Formula  Symmetry  System  Theory  Remark  Result
Si(100)-(2×1), with one Cl on each dimer atom  -  etch step FNO(g) → F (held as an anion, near the surface but with no covalent bond to it) + NO (near the surface, with no covalent bond to it), with none of the surface's bonds parted, where the NO is held as a cation (the first reaction of FNO near the Si-Si back bond of (*Si)2(*SiCl)SiCl), 1.18 nm² cell  HSE06-D3(BJ)//r2SCAN+rVV10 with a CCSD(T) cluster correction  r2SCAN+rVV10 missed its lab check on barriers; a lower path may exist; another bond may react more easily; the saddle may be that of another motion  intrinsic activation barrier (referenced to the adsorbed reactants) 0.03 eV; transition-state energy relative to the separated reactants -0.02 eV; reverse barrier height 0.01 eV; overall energy barrier (largest rise from any state to a later one) 0.03 eV
zinc-blende GaAs  F-43m  Fe on Ga's site, net spin 5 μB at charge 0 and 4 μB at charge -1  DD-r2SCAN  -  mass-weighted atomic displacement between the relaxed 0 and -1 charge states 1.09 amu^½ Å; largest single-atom relaxation between charge states 0 and -1 0.03 Å
pristine aluminum (111) substrate  -  Ni atom (in C3NiO3; bonded to 3 C, and to 3 Al of the surface) of the adsorbed product of the step Ni(CO)4 → Ni(CO)3* + CO*, coverage 0.91 per nm²  r2SCAN+rVV10  the product may have lower forms  Ni-C bond distance 1.78 Å; shortest adsorbate–surface Ni–Al distance 2.61 Å; longest Ni–Al bond length to the surface 2.64 Å; perpendicular height above the outermost heavy atom of the adsorbate-free substrate 2.1 Å
W on Hf's site near the interface of amorphous HfO2 on amorphous SiO2  -  0.3 Å into the amorphous HfO2 from interface 2, at a site bonded to 7 O  DFT-HSE06  one site in one model; this method missed its lab check  A_iso(183W) of the atom with the highest spin population, q = -2 -8.3 MHz
adsorbate-free α-quartz SiO2(0001) terminated by siloxane bridges  -  etch step (*O)2SiF2 + HF(g) + HF(g) → (*O)SiF3 + *OH + HF(g) (HF breaking the Si-O back bond, with a second HF as the proton's relay; once the site has reacted with 2 HF), 1.44 nm² cell  r2SCAN+rVV10  one edge is a state of the slab's back  slab HOMO energy vs. vacuum before the reaction step -8.85 eV; slab LUMO energy vs. vacuum before the reaction step -2.51 eV; highest occupied energy level of the slab relative to vacuum after the reaction step and removal of any gaseous product -8.65 eV
amorphous InGaZnO_x (In/Ga/Zn molar ratio 2/1/3)  -  In atom (bonded to 6 O; 2.65 Å from the defect) at interstitial H (charge +1; as a hydroxyl; nearest metals In at 2.5 Å, In at 2.7 Å, In at 2.8 Å, Zn at 2.9 Å and Zn at 3.1 Å)  HSE06 on r2SCAN geometries  such values missed their lab check, which had only other elements; a learned potential made the glass  nuclear quadrupole interaction constant C_Q(¹¹⁵In) 359 MHz
the reaction CO* → C* + O* on Ir(111) precovered with 3.9 CO per nm²  -  1.03 nm² cell  optB88-vdW//rev-vdW-DF2  the same calculation in rev-vdW-DF2 missed its lab check on clean surfaces' barriers  activation energy (Ea) relative to the adsorbed reactant state 3.26 eV; reverse activation barrier from the separately adsorbed products 1.96 eV; Ea,app (from the gas-phase reactant) 1.38 eV; ΔETS relative to the clean surface (gas-phase reference for both) 0.28 eV
gas-phase dissociative electron attachment e⁻ + FeCp(CO) → FeCp⁻ + CO  -  -  CCSD(T)//ωB97X-D3(BJ)  not checked against measurements; some of this molecule's thresholds have a large triples correction  thermodynamic threshold (T = 0 K) 0.99 eV
zinc-blende GaP  -  Cd_Ga–O_P center, charge 0, C3v symmetry, local vibrational mode: the only one, in a phonon gap  DFT-r2SCAN  its lab check passed, but had no case like this  isotopic shift in harmonic frequency when the defect's ¹⁶O is replaced by ¹⁸O -13.0 cm⁻¹
4-layer stack of MoSi2N4 in AbBcBbA CaAbAaC AbBcBbA BcCaCcB stacking  -  sites lettered from the bottom, anions in capitals  r2SCAN+rVV10  -  in-plane lattice parameter a constrained to the monolayer value 2.891 Å
hexagonal Zr  P6_3/mmc, No. 194  vacancy-assisted Mg migration, on Zr's site, paired with a vacancy of Zr  RPBE on r2SCAN geometries  the same calculation in r2SCAN missed its lab check on differences between solutes  activation energy for diffusion including vacancy formation, thermal equilibrium vacancies 2.75 eV; Ea for diffusion at constant cv 0.69 eV
wurtzite GaN  -  B_Ga–Li_Ga center, charge -1, C1 symmetry  DFT-r2SCAN  -  ⟨d(B–N)⟩ over 4 N neighbors of the defect B 1.644 Å; ⟨d(Li–N)⟩ over 3 N neighbors of the defect Li 1.965 Å; total spin magnetic moment 1 Bohr magnetons
Rh(CH2CHCH2)3(ads) → Rh(CH2CHCH2)2(CH2CHCH)(ads) + H(ads) on the Rh(100) surface  -  -  rev-vdW-DF2  it probably has a faster way to split  C–H distance in the transition state, breaking bond 1.59 Å; magnitude of the TS imaginary frequency with the slab atoms held fixed 775 cm⁻¹; net atomic Bader charges summed over the adsorbate in the transition state -0.37 e; change in forward activation energy on including zero-point energy -0.12 eV
Al2O3(1-102) (α phase, clean surface)  -  surface Al atom (bonded to 5 O, and to S of the adsorbate; level with the adsorbate-free surface's top heavy atom) beside reacted EtSH (split into C2H5S (on Al) and H (on O)), coverage 0.82 per nm²  r2SCAN ΔSCF on r2SCAN+rVV10 geometries  its lab check passed, but had no case like this; other products may be lower  Al 2p3/2 CLS relative to the substrate component -0.26 eV; initial-state part of BE(Al 2p3/2) − BE(substrate Al 2p3/2) -0.22 eV; ΔBE_final(Al 2p3/2) vs. substrate peak -0.04 eV
short-circuited Mo(110)/ZrO2(001)/Mo(110) capacitor with a polar Pca2_1 film  -  8 cation planes thick, bcc Mo strained to fit the film, abrupt single-domain model, polarization counted from cubic fluorite, with 1/2 O added for each outermost cation at its top interface, polarized away from the top interface  r2SCAN+rVV10  not checked against measurements  electron barrier shift ΔΦe at the upper interface (nonstoichiometric minus stoichiometric) -0.14 eV
perovskite SrTiO3 with 2 Sr replaced by Ba and 2 Ti by Zr in a supercell of 8 formula units  -  one quasi-random cell, stress-free, space group Cc  HSE06 on r2SCAN+rVV10 geometries  not checked against measurements  calculated Eg 3.91 eV
reaction HI* → H* + I* on Al/Cu-terminated η2-CuAl(001) (axes b < c < a)  -  -  rev-vdW-DF2  not checked against measurements  reaction energy for separately adsorbed reactants and products -1.73 eV
Mn adatom on graphene, biaxial tensile strain ε = 1.5%, single-adatom limit  -  -  transition-state theory on r2SCAN+rVV10  this method missed its lab check on barriers; only a scale, as the barrier is under 3 kT  adatom hop rate per path along the easy diffusion direction at 250 °C 2.2e+11 s⁻¹; adatom hop rate per path along the easy diffusion direction at 400 °C 4.1e+11 s⁻¹
Cu(hfac)(cod)* → Cu(cyclo[CH2CH2CHCHCH2CHCHCH])(hfac)* + H* on Al-terminated θ-CuAl2(001) at 3.8 CH3 per nm² precoverage  -  1.83 nm² cell, cod: 1,5-cyclooctadiene, hfac: hexafluoroacetylacetonate  r2SCAN+rVV10//rev-vdW-DF2  the same calculation in rev-vdW-DF2 missed its lab check on clean surfaces' barriers; the surface itself rearranges; the search may have missed a lower arrangement of the layer; the clean surface's value is doubtful  ΔETS relative to the clean surface (gas-phase reference for both) 0.12 eV
gaseous Ge(hmds)(OH)  -  name: (bis(trimethylsilyl)amido)(hydroxo)germanium  ωB97M-V//ωB97X-D3(BJ)  -  Ge 4p character of the added electron's orbital in the geometry-optimised anion 84 %; O 2p character of the added electron's orbital in the geometry-optimised anion 8 %; root-mean-square radius of the excess electron's orbital at the optimized anion geometry 2.0 Å
first intermediate formed when HF2⁻ cleaves the Si-N bond of SiF3-NHSiH3 (a silicon nitride model cluster) in water  -  2 further explicit waters, etchant at 1 mol/L, associative path; at this point: adduct  ωB97M-V/SMD//B3LYP-D4  -  Wiberg bond order between the central Si and the leaving N 0.74; intrinsic atomic orbital (IAO) charge on the Si center 2.00 e; charge of the departing N atom in the intrinsic atomic orbital basis -1.19 e
gaseous LaCl2(NEtMe)  -  name: dichloro(ethylmethylamido)lanthanum  binary-encounter-Bethe (BEB) theory on G0W0 levels//ωB97X-D3(BJ)  not checked against measurements  electron-impact ionisation rate coefficient for Maxwellian electrons at kT = 2 eV 7.9e-16 m³/s; electron-impact ionisation rate coefficient for Maxwellian electrons at kT = 3 eV 6.1e-15 m³/s; electron-impact ionisation rate coefficient for Maxwellian electrons at kT = 5 eV 3.7e-14 m³/s; electron-impact ionisation rate coefficient for Maxwellian electrons at kT = 10 eV 1.8e-13 m³/s
Ir(C2H4)2Cp adsorbed on Si-terminated IrSi(011) (axes b < a < c)  -  -  detailed balance with unit sticking on r2SCAN+rVV10//rev-vdW-DF2  the same calculation in rev-vdW-DF2 missed its lab check on binding energies  log10(k_des/s⁻¹) at 200 °C -3.4; log10(k_des/s⁻¹) at 300 °C 0.6; log10(k_des/s⁻¹) at 400 °C 3.4
Si2H6(a) → SiH3SiH2(a) + H(a) on Si-terminated t-MoSi2(112) predosed to a coverage of 7.3 O atoms/nm²  -  1.24 nm² cell  harmonic transition-state theory on optB88-vdW//rev-vdW-DF2  the same calculation in rev-vdW-DF2 missed its lab check on clean surfaces' barriers; the surface itself rearranges; the layer rearranges into a lower form than its reference; counts from the reactant's rearranged layer; may include a further rebuilding of the surface; a lower path may have been missed  log10 of the site-normalized backward rate constant in s⁻¹ at unit coverages, 300 °C 6.4